DFT results

breakdown of SiClN(CH<sub>3</sub>)<sub>2</sub> already adsorbed on Co/Si-terminated CoSi<sub>2</sub>(110) into N(CH<sub>3</sub>)<sub>2</sub>* and SiCl* by rev-vdW-DF2 → d<sub>TS</sub>(N-Si), breaking bond 2.81 Å, imaginary frequency of the transition state (magnitude, rigid slab) 54 1/cm, net Bader charge of the adsorbate at the transition state -0.61 e, ZPE correction to the forward barrier -0.03 eV